DFT results

[GGA-PBEsol] OH-terminated α-cristobalite SiO2(101) with 4.9 single Si-OH groups per nm², band of the antisymmetric Sn-O stretch of OH bonded to Sn (one mode per cell) at the reacting site before the step Sn-O-H* + HfCl4 → Sn-O-HfCl3* + HCl (earlier: SnCl4 binds at O-H and loses Cl as HCl, then H2O replaces the grafted group's Cl with OH, releasing HCl (three times)), 1.6 nm² surface cell (remark: not checked against measurements): infrared intensity (per cell, field normal to the surface) = 4.7 km/mol
[GGA-PBEsol] amorphous InGaZnO4 with 6.9 OH/nm², band of the antisymmetric W-F stretch of F bonded to W (mixed with the Ga-O stretch of OH bonded to Ga and In; 2 modes per cell) at the reacting site after the step O-H* + O-WF5* → (O)2WF4* + HF (earlier: WF6 binds at O-H and loses F as HF), 1.2 nm² surface cell (remark: not checked against measurements; one small patch, and a learned potential made the glass; the product may have lower forms): infrared intensity (per cell, field normal to the surface) = 8.4 km/mol
[rev-vdW-DF2] otherwise H-covered Si(111), band of the bend of SiH bonded to three Si (2 modes per cell) beside the reacting site before the step SiH2Cl2(g) → SiH2Cl* + Cl* (at two neighbouring top atoms (bare Si and bare Si)), 1.2 nm² cell (remark: not checked against measurements): infrared intensity (per cell, field normal to the surface) = 0.0 km/mol
[GGA-PBEsol] hydroxylated monoclinic HfO2(001), with 7.6 bridging OH per nm², band of the bend of OH bonded to two Hf (the highest in wavenumber of 5 such; 3 modes per cell) at the reacting site before the step O-H* + HfCl4 → O-HfCl3* + HCl, 1.1 nm² cell (remark: not checked against measurements): infrared intensity (per cell, field normal to the surface) = 2.1 km/mol
[GGA-PBEsol] α-Al2O3(1-102) (hydroxylated, terminal OH: 4.1 nm⁻², bridging OH: 4.1 nm⁻²), band of the bend of OH bonded to three Al (the lower in wavenumber of 2 such; 3 modes per cell) at the reacting site before the step O-H* + SiMe3(NMe2) → O-SiMe3* + HNMe2, 1.2 nm² surface cell (remark: not checked against measurements; rough, from few k-points): infrared intensity (per cell, summed over both in-plane directions) = 250 km/mol